Calculated properties

Compound  Case  Functional  net spin magnetization integrated over the cell [μB]  max. atomic spin moment m_s [μB]
two-layer pseudowollastonite (CaSiO3)  Bi_Si (site 1 of 2), 1-in-6 replacement  PBEsol  1  0.355